First-principles data

Within HSE06 (partly with r2SCAN force constants) + T-matrix, the point defect Zr_In in GaInZnO4 (R3m) (ordered structure, +1 charge state) (remark: not checked against measurements; the defect's scattering is probably a little low; a charged defect's resonance can depend on the cell's size; the change in the bonds probably reaches beyond the atoms calculated; the real, disordered material conducts heat much less well) is found to have a lowest-lying phonon scattering resonance frequency, phase-shift derived, sharp or broad of 1.7 THz.
Within PBEsol (partly with r2SCAN force constants) + T-matrix, Nb on Al's site in alpha-Al2O3 (R-3c) (charge -1, 3 unpaired electrons) (remark: not checked against measurements; the defect's scattering is probably a little low; a charged defect's resonance can depend on the cell's size; leaves out scattering by the defect's spin or reorientation) is found to have a lowest-lying phonon scattering resonance frequency, phase-shift derived, sharp or broad of 4.6 THz.
The point defect Mg_i in Ge (q = +2) was studied in PBEsol (partly with r2SCAN force constants) + T-matrix (remark: not checked against measurements; the host's gap nearly or wholly closes in this functional), where its lowest-lying phonon scattering resonance frequency, phase-shift derived, sharp or broad equals 3.4 THz.
Within HSE06 (partly with r2SCAN force constants) + T-matrix, In on C's site in C (Fd-3m) (charge +1, 2 unpaired electrons) (remark: not checked against measurements; leaves out scattering by the defect's spin or reorientation; rough, as its spin state depends on the k-points) is found to have a lowest-lying phonon scattering resonance frequency, phase-shift derived, sharp or broad of 5.3 THz.
Within HSE06 (partly with r2SCAN force constants) + T-matrix, the point defect Co_Sn in rutile SnO2 (charge state q = 0, spin S = 1/2) (remark: not checked against measurements; leaves out scattering by the defect's spin or reorientation) is found to have a lowest-lying phonon scattering resonance frequency, phase-shift derived, sharp or broad of 4.5 THz.